First-principles data

Pt5GeP [P4/mmm]; r2SCAN; mass density 16.72 g/cm³; E_compound − E_competing phases 104 meV/atom; cohesive energy of the solid 5.40 eV per atom; density of states at the Fermi level 0.39 per eV per atom
Ca3Mo2O7 [Cmc21]; r2SCAN; mass density 4.67 g/cm³; E_compound − E_competing phases 44 meV/atom; cohesive energy of the solid 5.82 eV per atom
CaF2-type NiSi2; r2SCAN; mass density 4.89 g/cm³; cohesive energy of the solid 5.01 eV per atom; density of states at the Fermi level 0.268 per eV per atom [experimental value: density = 4.83 g/cm³]
Mg2ZnS3 [Cc]; r2SCAN; mass density 2.70 g/cm³; E_compound − E_competing phases 29 meV/atom; cohesive energy of the solid 3.70 eV per atom
LaPt5 [P6/mmm]; r2SCAN; mass density 16.51 g/cm³; E_compound − E_competing phases -109 meV/atom; cohesive energy of the solid 6.22 eV per atom; density of states at the Fermi level 0.66 per eV per atom
orthorhombic Y2Mo3O12 [Pbcn]; r2SCAN; mass density 3.08 g/cm³; E_compound − E_competing phases 8 meV/atom; cohesive energy of the solid 6.20 eV per atom [experimental value: Y2Mo3O12 (tetragonal, P-421m): density = 4.79 g/cm³]
Au3TaTe4 [P-43m]; r2SCAN+rVV10; mass density 8.85 g/cm³; E_compound − E_competing phases 4 meV/atom; cohesive energy of the solid 3.87 eV per atom
Ru3Al2Si4 [Cmcm]; r2SCAN; mass density 6.19 g/cm³; E_compound − E_competing phases 46 meV/atom; cohesive energy of the solid 5.56 eV per atom; density of states at the Fermi level 0.18 per eV per atom
Y5HfN6 [C2/m]; r2SCAN; mass density 6.99 g/cm³; E_compound − E_competing phases -14 meV/atom; cohesive energy of the solid 6.62 eV per atom; density of states at the Fermi level 0.12 per eV per atom
Sc5TaC4 [C2/m]; r2SCAN; mass density 5.07 g/cm³; E_compound − E_competing phases -1 meV/atom; cohesive energy of the solid 6.53 eV per atom; density of states at the Fermi level 0.31 per eV per atom
RbYMnWO6 [P21]; r2SCAN+U; mass density 5.97 g/cm³; E_compound − E_competing phases 27 meV/atom
Cu32B [Pm-3m], no spin; r2SCAN; mass density 9.03 g/cm³; cohesive energy of the solid 3.92 eV per atom; density of states at the Fermi level 0.288 per eV per atom
Y2Pt4AlSi3 [P-4m2]; r2SCAN; mass density 10.22 g/cm³; E_compound − E_competing phases -10 meV/atom; cohesive energy of the solid 6.06 eV per atom; density of states at the Fermi level 0.49 per eV per atom
Li2HfMoO6 [Pc]; r2SCAN; mass density 5.79 g/cm³; E_compound − E_competing phases 112 meV/atom; cohesive energy of the solid 5.87 eV per atom
C14 ZrV2; r2SCAN; mass density 6.28 g/cm³; E_compound − E_competing phases 47 meV/atom; cohesive energy of the solid 4.94 eV per atom; density of states at the Fermi level 1.13 per eV per atom [experimental value: ZrV2 (Fd-3m): density = 6.4 g/cm³]
GaSe [I4/mmm]; r2SCAN+rVV10; mass density 6.13 g/cm³; E_compound − E_competing phases 227 meV/atom; cohesive energy of the solid 3.32 eV per atom; density of states at the Fermi level 0.06 per eV per atom [experimental value: GaSe (hexagonal (lamellar)): density = 5.01 g/cm³]